Simulation summary

HSE06+SOC predicts that Bi2ZnPdO6 (space group R3) has an intrinsic carrier conc. (T = 900 K) of 6.9e+15 cm^-3.
r2SCAN+SOC gives Hg₂MgS₃ (space group Imm2) (remark: The undoped crystal's own electrons and holes change the coefficient by 10 μV/K or more up to 10¹⁸ per cm³ at 900 K, and the second set's often at heavier doping and lower temperature too. Those values hang on the gap, and on giving electrons and holes the same relaxation time. r2SCAN usually makes a gap too narrow. HSE06 gives these bands a gap of 1.53 eV) an intrinsic carrier conc. (T = 600 K) of 2.2e+15 cm^-3 and an intrinsic carrier conc. (T = 900 K) of 1e+17 cm^-3.
r2SCAN+SOC gives Rh₃SmC (space group Pm3̄m) (remark: The undoped crystal's own electrons and holes change the coefficient by 10 μV/K or more up to 10²⁰ per cm³ at 300 K, up to 10²¹ at 600 K and up to 10²¹ at 900 K, and the second set's often at heavier doping and lower temperature too. Those values, of which some even have their sign reversed, hang on the overlap, and on giving electrons and holes the same relaxation time. r2SCAN can close a real gap. In the DFT code and without spin-orbit coupling, HSE06 gives these bands no gap) an intrinsic carrier conc. (T = 300 K) of 1.1e+21 cm^-3, an intrinsic carrier conc. (T = 600 K) of 1.1e+21 cm^-3 and an intrinsic carrier conc. (T = 900 K) of 1.2e+21 cm^-3.
r2SCAN+SOC gives BiGaNi₂Hf₂ (space group I4̄2d) (remark: The undoped crystal's own electrons and holes change the coefficient by 10 μV/K or more up to 10¹⁹ per cm³ at 600 K and up to 10²⁰ at 900 K, and the second set's often at heavier doping and lower temperature too. Those values, of which some even have their sign reversed, hang on the gap, and on giving electrons and holes the same relaxation time. HSE06 gives these bands a gap of 0.42 eV) an intrinsic carrier conc. (T = 300 K) of 6.9e+15 cm^-3, an intrinsic carrier conc. (T = 600 K) of 1.8e+18 cm^-3 and an intrinsic carrier conc. (T = 900 K) of 1.6e+19 cm^-3.
r2SCAN+SOC predicts that RuTbAsO (space group P4/nmm) (remark: The undoped crystal's own electrons and holes change the coefficient by 10 μV/K or more up to 10²¹ per cm³ at 300 K, up to 10²¹ at 600 K and up to 10²¹ at 900 K, and the second set's often at heavier doping and lower temperature too. Those values hang on the overlap, and on giving electrons and holes the same relaxation time. r2SCAN can close a real gap. In the DFT code and without spin-orbit coupling, HSE06 gives these bands no gap) has an intrinsic carrier conc. (T = 300 K) of 2.2e+21 cm^-3, an intrinsic carrier conc. (T = 600 K) of 2.3e+21 cm^-3 and an intrinsic carrier conc. (T = 900 K) of 2.3e+21 cm^-3.
r2SCAN+SOC gives Ca₃Si₉B₃₆C (space group R3m) an intrinsic carrier conc. (T = 900 K) of 1.3e+15 cm^-3.
HSE06+SOC predicts that NbSe2Br2 (space group P-1) has an intrinsic carrier conc. (T = 900 K) of 4.9e+15 cm^-3.
HSE06+SOC gives BiAsSe₃ (space group P2₁/m) an intrinsic carrier conc. (T = 300 K) of 2.4e+16 cm^-3, an intrinsic carrier conc. (T = 600 K) of 1.7e+18 cm^-3 and an intrinsic carrier conc. (T = 900 K) of 1.1e+19 cm^-3.
HSE06+SOC predicts that InCu₂BSe₄ (space group I4̄) has an intrinsic carrier conc. (T = 900 K) of 1.2e+15 cm^-3.
HSE06+SOC predicts that AuInGeS3 (space group Cmcm) has an intrinsic carrier conc. (T = 600 K) of 2.2e+14 cm^-3 and an intrinsic carrier conc. (T = 900 K) of 2.5e+16 cm^-3.
HSE06+SOC gives BiZnSr₂P (space group P2₁/m) an intrinsic carrier conc. (T = 600 K) of 5.9e+16 cm^-3 and an intrinsic carrier conc. (T = 900 K) of 1.1e+18 cm^-3.
r2SCAN+SOC predicts that GaCdSbTe (space group R3m) (remark: The undoped crystal's own electrons and holes change the coefficient by 10 μV/K or more up to 10¹⁸ per cm³ at 300 K, up to 10¹⁹ at 600 K and up to 10¹⁹ at 900 K, and the second set's often at heavier doping and lower temperature too. Those values, of which some even have their sign reversed, hang on the gap, and on giving electrons and holes the same relaxation time. r2SCAN usually makes a gap too narrow. HSE06 gives these bands a gap of 0.41 eV) has an intrinsic carrier conc. (T = 300 K) of 6.5e+16 cm^-3, an intrinsic carrier conc. (T = 600 K) of 7.8e+17 cm^-3 and an intrinsic carrier conc. (T = 900 K) of 2.9e+18 cm^-3.
r2SCAN+SOC gives Ag₂GeTeS₂ (space group Imm2) (remark: The undoped crystal's own electrons and holes change the coefficient by 10 μV/K or more up to 10¹⁸ per cm³ at 600 K and up to 10¹⁹ at 900 K, and the second set's often at heavier doping and lower temperature too. Those values, of which some even have their sign reversed, hang on the gap, and on giving electrons and holes the same relaxation time. r2SCAN usually makes a gap too narrow. HSE06 gives these bands a gap of 0.97 eV) an intrinsic carrier conc. (T = 300 K) of 1.5e+15 cm^-3, an intrinsic carrier conc. (T = 600 K) of 3.9e+17 cm^-3 and an intrinsic carrier conc. (T = 900 K) of 4.1e+18 cm^-3.
r2SCAN+SOC predicts that Ca₃AsBr₃ (space group Pm3̄m) has an intrinsic carrier conc. (T = 900 K) of 7.1e+14 cm^-3.
r2SCAN+SOC predicts that rock-salt YP (remark: The undoped crystal's own electrons and holes change the coefficient by 10 μV/K or more up to 10²⁰ per cm³ at 300 K, up to 10²⁰ at 600 K and up to 10²¹ at 900 K, and the second set's often at heavier doping and lower temperature too. Those values, of which some even have their sign reversed, hang on the overlap, and on giving electrons and holes the same relaxation time. r2SCAN can close a real gap. HSE06 gives these bands no gap) has an intrinsic carrier conc. (T = 300 K) of 2.4e+20 cm^-3, an intrinsic carrier conc. (T = 600 K) of 2.6e+20 cm^-3 and an intrinsic carrier conc. (T = 900 K) of 2.9e+20 cm^-3.
HSE06+SOC gives wurtzstannite SnZnCu₂S₄ an intrinsic carrier conc. (T = 900 K) of 2.1e+16 cm^-3.